Computed values

With r²SCAN, we obtain for an In atom (bonded to 6 O; 2.64 Å from the defect) at interstitial H (charge +1; as a hydroxyl; nearest metals In at 2.6 Å, In at 2.6 Å, In at 2.7 Å, Zn at 2.8 Å and Zn at 2.9 Å) in amorphous indium zinc oxide with an atomic In:Zn ratio of 2:1 (remark: such values missed their lab check, which had only other elements; a learned potential made the glass; the sign means little, as η is near 1) a quadrupole coupling C_Q of ¹¹⁵In of -112 MHz and a field-gradient asymmetry η of 0.96. Calculations on an In atom (bonded to 6 O at 2.11 to 2.39 Å) in amorphous oxide with a metal composition of In:Ga:Zn = 1:1:2 (quenched sample no. 7, free of defects) with r²SCAN with semicore states (remark: such values missed their lab check, which had only other elements; a learned potential made the glass) yield a quadrupole coupling C_Q of ¹¹⁵In of -135 MHz. With r²SCAN, we obtain for an In atom (bonded to 6 O; 2.64 Å from the defect) at interstitial H (charge -1; as a hydroxyl; nearest metals In at 2.6 Å, In at 2.6 Å, In at 2.6 Å, Ga at 2.7 Å and Zn at 2.9 Å) in amorphous oxide with a metal composition of In:Ga:Zn = 5:1:6 (remark: such values missed their lab check, which had only other elements; a learned potential made the glass; it may ionize in a larger cell; metals trap two of the electrons, and in HSE06 such forms are almost never as stable as charge +1; includes a lasting rearrangement of the glass) a quadrupole coupling C_Q of ¹¹⁵In of -323 MHz and a field-gradient asymmetry η of 0.65. With r²SCAN, we obtain for an In atom (bonded to 6 O; 3.65 Å from the defect) at interstitial H (charge -1; as a hydroxyl; nearest metals Ga at 2.3 Å, Ga at 2.3 Å, Ga at 2.7 Å, In at 2.8 Å and In at 2.9 Å) in amorphous oxide with a metal composition of In:Ga:Zn = 2:3:1 (remark: such values missed their lab check, which had only other elements; a learned potential made the glass; metals trap two of the electrons, and in HSE06 such forms are almost never as stable as charge +1) a quadrupole coupling C_Q of ¹¹⁵In of 192 MHz and a field-gradient asymmetry η of 0.88.